Within r²SCAN, AgCuAl6 (space group Fm-3m, no. 225) is found to have a volume per atom of 15.6 Å^3/atom. Within PBEsol, Ge3N4 (space group P31c, no. 159) (under uniaxial strain of +1.2% in the [11-20] direction) is found to have a volume per atom of 12.5 Å^3/atom.